DFT results

In experiments on unstrained Si (phase not stated), the electron mass is 0.19 m_e (smallest effective mass).
Task: estimate the LDA result for elemental silicon [C2/m, #12] (+1.2% biaxial strain in the (010) plane) (remark: doubtful: the k-points may have missed a band edge, or a crossing of bands).
Answer: electron effective mass 0.29 m₀

Q: What does LDA give for SnTiF6 [Fm-3m, #225]?
A: The electron effective mass is 2.95 m₀.